Calculated properties

Q: What does PBEsol give for AuGeAs₂ [C2/m, No. 12] (-0.75% biaxial strain in the (010) plane)?
A: The longest distance from Ge to its first shell of neighbours is 2.743 Å and the strain normal to the (010) plane is 0.736 %.